CsTl2Bi2Ta3O12 in R-3m; DFT-r2SCAN; theoretical band gap: 2.72 eV
Mg3TeSe2 in Imm2; the study of doping limits (r2SCAN+rVV10, against HSE06's band edges); p-type doping limit above the valence-band top: 0.18 eV; n-type doping limit below the conduction-band bottom: -0.50 eV; higher doping limit: 0.18 eV
Sc2Zr5GeS14 in P-1; DFT-r2SCAN; volume: 23.6 Å³/atom
TiV2W in Fm-3m; DFT-r2SCAN; shear modulus: 64 GPa; Young's modulus: 170 GPa
Pb2Ni2O7 in Fd-3m; DFT-r2SCAN; density: 8.87 g/cm³; energy above competing phases: 69 meV/atom; cohesive energy: 4.11 eV/atom; states at Fermi level: 0.19 per eV per atom
A15 Ta3Au; DFT-r2SCAN (remark: the magnetic order is undecided); net magnetic moment: 0.11 μB/atom
Sr2LaSbS2 in P-3m1; r2SCAN+rVV10; formation energy: -1.93 eV/atom
Ni8GaAl in P4/mmm; DFT-r2SCAN; net magnetic moment: 0.35 μB/atom
TaMo5N9 in Cm; DFT-r2SCAN; volume: 11.0 Å³/atom
ThPd5Cd2 in P4/mmm; DFT-r2SCAN; volume: 17.7 Å³/atom
BaMg3Ga2Ge2O10Cl2 in P-1; DFT-HSE06; theoretical band gap: 4.42 eV
Ru2Rh3 in R-3m; DFT-r2SCAN; bulk modulus: 302 GPa
CsKSr2Mg8Al6Si2N16 in P2/m; DFT-r2SCAN; volume: 12.5 Å³/atom
TlAgF2 in R-3m; DFT-r2SCAN; shear modulus: 8 GPa; Young's modulus: 23 GPa
ordered Ge0.5Si0.5Te in P6_3mc; DFT-r2SCAN; density: 5.20 g/cm³; energy above competing phases: 114 meV/atom; cohesive energy: 3.25 eV/atom; states at Fermi level: 0.04 per eV per atom
Al4RhF15 in R-3c, (11-20) slab; the study of adsorption in HSE06+D4 (starting from r2SCAN's structures); adsorption energy of CO by HSE06+D4: -2.58 eV